{"formula": "Ba2Sb", "sg": "I4/mmm", "xc": "r²SCAN+rVV10", "net magnetic moment μ [μB per atom]": 0.00}
{"formula": "Na3POS3 (sodium trithiophosphate)", "sg": "Cmc21", "xc": "r²SCAN", "net magnetic moment μ [μB per atom]": 0.00}